Simulation summary

Zr₃Se₂ (space group Fmmm) by DFT (LDA) → density of states within about 0.4 eV of the Fermi level 0.563 states/eV per atom
Ag₅In (space group R3m) by DFT-r2SCAN → lattice constant a 3.001 Å, lattice constant c 42.30 Å
In₂Ga₂Al₃N₇ (space group Cm) by DFT-r2SCAN → mean distance from In to its 4 nearest neighbours 2.142 Å, mean distance from Ga to its 4 nearest neighbours 1.963 Å
CaSiN2 (space group I-42d), Sb substituting for Si, 1 in 16 by DFT (LDA) → net spin moment of the cell 1 μB, largest spin moment on one atom 0.325 μB